free-standing α-PbO$_2$-type (Pbcn) TiO$_2$(110) slab with 6 cation layers, indices based on a 4.5 × 5.5 × 4.9 Å unit cell, bare surfaces by r2SCAN on r2SCAN+rVV10 geometries (remark: not checked against measurements; these methods wrongly put other TiO2 phases below rutile) → energy relative to the bulk rutile (P42/mnm) phase 195.2 meV per cation, energy of the crystal that it was cut from relative to the bulk rutile (P42/mnm) phase -19.5 meV per cation
tmm adsorbed on Al-terminated RuAl(100), tmm: trimethylenemethane by rev-vdW-DF2 → shortest bond from adsorbate C to surface Al 2.13 Å, longest C-C bond length within the adsorbate 1.45 Å
single Cr atom on freestanding 1T-TiS$_2$ monolayer with two S vacancies at nearest sites on opposite faces, at its landing site by r2SCAN+rVV10 → Bader charge of Cr 0.90 e, Hirshfeld moment of Cr 4.11 μB, net spin moment 0 μB, shortest Cr-S distance 2.42 Å, shortest Cr-Ti distance 2.83 Å
a-SiBCN containing 8 at.% H (Si$_{28}$B$_{24}$N$_{54}$C$_8$H$_{10}$ cell), one Kr atom by transition-state theory on rev-vdW-DF2 on r2SCAN+rVV10 geometries (remark: not checked against measurements; the glass is a bond-switching model; may hold only below about 10^5 Pa; uncertain by an order of magnitude or more; a real film may be far more permeable) → log10 of the permeability in mol/(m s Pa) (dilute gas, 25 °C, median over 5 cells) -53.5
gas-phase reaction Hf(CH3O)(MeCp)2(CH3) + cyclo[NHSiH2NHSiH2] → Hf(cyclo[NSiH2NHSiH2])(MeCp)2(CH3) + CH3OH, second reactant: a molecular model of a silazane ring of two Si; surface modeled: silicon nitride by transition-state theory with Eckart tunneling on ωB97M-V//ωB97X-D3(BJ) (remark: not checked against measurements; a structure keeps a stray imaginary mode; part of the path wasn't followed, so the barrier may be higher) → log10 of the rate constant in cm³ molecule⁻¹ s⁻¹ (100 °C, high-pressure limit) -23.3, log10 of the rate constant in cm³ molecule⁻¹ s⁻¹ (200 °C, high-pressure limit) -21.9, log10 of the rate constant in cm³ molecule⁻¹ s⁻¹ (300 °C, high-pressure limit) -21.0, log10 of the rate constant in cm³ molecule⁻¹ s⁻¹ (400 °C, high-pressure limit) -20.3
intermetallic LaPtIn in #189, r2SCAN-relaxed structure by LAK → mean Fermi velocity 4.17 ×10⁵ m/s
amorphous SiO$_2$ slab with an areal density of 4.1 OH per nm², etch step (*O)2Si(OH)2 + HCl(g) → (*O)SiCl(OH)2 + *OH (HCl breaking the Si-O back bond), initial first coordination shell of one Si: four O neighbors at 1.60, 1.63, 1.64, 1.64 Å, in-plane cell area 1.45 nm² by RPBE//r2SCAN+rVV10 (remark: not checked against measurements; one patch of a glass that a learned potential made; one site of one small amorphous model; the surface is metastable, as it has a lower form) → adsorption energy before reaction (negative if bound) 0.14 eV, reaction energy (from the separated reactants to the product) -0.02 eV, reaction energy (from the separated reactants to the product, at the best site found) 0.40 eV
gas-phase EI fragmentation SeO$_2$Cl + e⁻ → [SeO$_2$]⁺ + Cl + 2e⁻ by B2GP-PLYP-D3(BJ)//ωB97X-D3(BJ) (remark: not checked against measurements) → thermochemical threshold energy at 0 K 12.25 eV
decomposition of adsorbed CHC to adsorbed CH and adsorbed atomic carbon on the Co(0001) surface by optB88-vdW//rev-vdW-DF2 (remark: not checked against measurements) → reaction energy (each species adsorbed separately) 0.47 eV
Ga,Nb-codoped polar orthorhombic ZrO$_2$ (Pca2₁) with 6.25% Ga and 6.25% Nb on the cation sites, fully relaxed, single Zr$_{28}$Ga$_2$Nb$_2$O$_{64}$ SQS by r2SCAN (remark: not checked against measurements) → lattice constant a 5.296 Å, lattice constant b 5.042 Å, lattice constant c 5.077 Å
fluorine interstitial (F_i) in a-In-Ga-Zn-O with In:Ga:Zn = 1:3:2, Fermi energy at E$_C$, chemical potential set by ½F$_2$ by r2SCAN (remark: a learned potential made the glass; not checked against measurements) → standard deviation over sites of the formation energy (charge -1) 0.21 eV
GaMe3 adsorbed on bare C54-TiSi2(001), molecular adsorbate, areal density 0.64 nm⁻² by rev-vdW-DF2 (remark: not checked against measurements; the thin slab distorts; the surface is metastable, as it has a lower form; at best metastable, as a reacted form is lower in r2SCAN+rVV10) → adsorption energy (negative if bound) -1.39 eV
gas-phase dissociative attachment (e + SnCl$_3$(NCO) → NCO⁻ + SnCl$_3$) by r2SCAN-D4//ωB97X-D3(BJ) (remark: not checked against measurements) → thermochemical threshold energy at 0 K -0.06 eV
pseudomorphic Fe film on the bare ZrN(100) surface, θ = 3 ML by r2SCAN+rVV10 → work function 4.08 eV, shortest distance from the first layer to substrate N 1.98 Å, Bader charge per atom of the first layer -0.05 e, magnitude of the top layer's Hirshfeld spin moment per atom 3.21 μB, top layer's d-band centre relative to the Fermi level -1.15 eV
ligand-exchange pathway from InCl$_3$ + AlH$_3$ to InHCl$_2$ + AlH$_2$Cl in the gas phase by ωB97X-D3(BJ) → In-Cl distance (reacting bond in the first reactant) 2.28 Å, In-Cl Mayer bond order (reacting bond in the first reactant) 1.06, Hirshfeld charge on the In in the first reactant 0.67 e, Al-H distance (reacting bond in the second reactant) 1.59 Å, Al-H Mayer bond order (reacting bond in the second reactant) 0.95, Hirshfeld charge on the Al in the second reactant 0.49 e
gas-phase dissociative ionization e⁻ + PCl2(NHtBu) → PCl2 + NHtBu⁺ (rearranged) + 2 e⁻ by PBE0-D3(BJ)//ωB97X-D3(BJ) (remark: not checked against measurements) → thermochemical threshold energy at 0 K 8.13 eV
dissociative electron attachment to gas-phase C$_2$F$_3$Cl yielding Cl⁻ and C$_2$F$_3$, parent molecule: chlorotrifluoroethylene by B2GP-PLYP-D3(BJ)//ωB97X-D3(BJ) (remark: not checked against measurements) → thermochemical threshold energy at 0 K 0.59 eV
the aqueous equilibrium C2H2O4 ⇌ C2HO4⁻ + H⁺, ligand, in any protonation state: oxalate by r2SCAN-D4/SMD//B3LYP-D4 with 12 explicit outer waters (remark: the method's mean absolute error on like measurements is 2.0 log units) → pKa at 25 °C -0.2
O/Ru(10$\bar{1}$0) with 2.2 O atoms nm⁻² adsorbed on the originally clean surface, 0.92 nm² supercell by r2SCAN+rVV10 (remark: r2SCAN+rVV10's magnetism here may be an artefact) → mean Bader charge before the modification (surface Ru bonded to 1 O of the added atoms) -0.04 e, mean Bader charge after the modification (surface Ru bonded to 1 O of the added atoms) 0.25 e, mean length of the intact back bonds to Ru before the modification (surface Ru bonded to 1 O of the added atoms) 2.633 Å, mean length of the intact back bonds to Ru after the modification (surface Ru bonded to 1 O of the added atoms) 2.653 Å
hydroxylated alpha-Al$_2$O$_3$ (0001) carrying 15.3 × 10¹⁴ bridging OH/cm², gain peak (mostly the O-H stretch of weakly hydrogen-bonded OH bonded to two Al) in the infrared difference spectrum (after less before, reacting groups only, field normal to the surface, 20 cm-1 line width) of the step O-H* + HfCl4 → O-HfCl3* + HCl, 1.4 nm² surface cell by r2SCAN+rVV10 (remark: such values missed their lab check in r2SCAN+rVV10; the product may have lower forms) → harmonic wavenumber 3734 cm-1
H-passivated Si(001)-2×1, band of the Ge-H stretch of GeH bonded to Ge and two Si (2 modes per cell) at the reacting site after the step H* + H* → H2(g) (with one atom from each of two neighbouring top atoms that aren't dimerised (GeH-H and GeH-H); each site atom also has an outer H), 2.4 nm² surface cell by PBEsol (remark: the product may have lower forms) → mean length of the stretching bonds 1.546 Å
InGaZnO4 in P2/m, Al on Zn's site next to interstitial O, Ga and Zn ordered in rows, charge 0, spin 1/2, about C1 symmetry, nucleus: Ga with 4 O at 1.82 to 1.91 Å, 3.43 Å from the atom with the most spin by r2SCAN on HSE06 geometries (remark: this charge is never the stable one; the isotropic part lacks core polarization; in a test radical the isotropic part was over 25% off the all-electron value) → isotropic ⁶⁹Ga hyperfine coupling a -43.5 MHz, axial ⁶⁹Ga hyperfine coupling b (A∥ = a + 2b) 3.37 MHz
indium gallium oxide (amorphous, 1 In per 1 Ga), In atom (neighbours O at 2.07, 2.10, 2.12, 2.22, 2.33 and 2.40 Å; nearest metal Ga at 2.98 Å; 5.49 Å from the defect) at an O vacancy (charge +1; the missing O was bonded to 2 In and 1 Ga; nearest metals In at 2.0 Å, In at 3.0 Å, Ga at 3.1 Å, Ga at 3.2 Å and Ga at 3.3 Å) by HSE06 on r2SCAN geometries (remark: a learned potential made the glass; this form is never the stable one in HSE06) → net s spin on the atom (in its PAW sphere) 0.002 electrons, net p spin on the atom (in its PAW sphere) 0.001 electrons, net d spin on the atom (in its PAW sphere) 0.001 electrons
copper in #225, substitutional Si-P pair (both on Cu sites), cell with 108 lattice sites, actual separation 2.89 Å, nominal site separation 2.53 Å, 4 mutual host neighbours by r2SCAN → shortest P-Cu distance 2.37 Å, displacement of P off the lattice site 0.21 Å